Computed values

Task: estimate the r2SCAN result for N<sub>3</sub>NbWZr (space group #107).
Answer: density of states within about 0.4 eV of the Fermi level 0.467 states/eV per atom

Q: What does RPBE give for NbSi<sub>8</sub>Ti<sub>3</sub> (space group #25)?
A: The density of states within about 0.4 eV of the Fermi level is 0.356 states/eV per atom.

Q: What does PBE give for MoReSn2S8 (space group P3m1)?
A: The density of states within about 0.4 eV of the Fermi level is 0.228 states/eV per atom.

Q: What does PBEsol give for SeSn<sub>2</sub>Te (space group #8) (fixed Ge<sub>2</sub>SeTe cell)?
A: The density of states within about 0.4 eV of the Fermi level is 0.182 states/eV per atom.

Task: estimate the WC result for Nb2FeCo3 (space group P63/mmc).
Answer: density of states within about 0.4 eV of the Fermi level 1.410 states/eV per atom, spin polarisation near the Fermi level -2.33 % and largest spin moment on one atom 1.996 μB

Q: What does revPBE give for Hf3Nb3Al2C4 (space group P-3m1) (+1.5% uniaxial strain along [0001])?
A: The density of states within about 0.4 eV of the Fermi level is 0.313 states/eV per atom.

Q: What does PBE give for Co<sub>3</sub>Li<sub>4</sub>MnO<sub>8</sub> (space group #166) (remark: doubtful)?
A: The density of states within about 0.4 eV of the Fermi level is 0.269 states/eV per atom and the spin polarisation near the Fermi level is -73.16 %.

Q: What does LDA give for Ni2CuSn (space group P3m1)?
A: The density of states within about 0.4 eV of the Fermi level is 0.591 states/eV per atom.

Q: What does RPBE give for Zr3AlC2 MAX phase (space group P63/mmc)?
A: The density of states within about 0.4 eV of the Fermi level is 0.300 states/eV per atom.

Task: estimate the PBE result for B<sub>3</sub>CoNi<sub>2</sub> (space group #38) (+3% (001) biaxial strain).
Answer: density of states within about 0.4 eV of the Fermi level 0.425 states/eV per atom, energy relative to the unstrained cell 18.84 meV/atom and mean in-plane stress, positive in tension 12.07 GPa

Q: What does PBE+D3(BJ) give for ReMo3S4Se4 (space group P3m1, #156) (under biaxial strain of +1% in the (0001) plane) (remark: doubtful)?
A: The density of states within about 0.4 eV of the Fermi level is 0.283 states/eV per atom.

Q: What does PBE give for Si<sub>9</sub>Sn<sub>5</sub> (space group #160) (-1.2% [11-20] uniaxial strain)?
A: The density of states within about 0.4 eV of the Fermi level is 0.072 states/eV per atom, the energy relative to the unstrained cell is 1.191 meV/atom and the uniaxial stress, positive in tension is -1.212 GPa.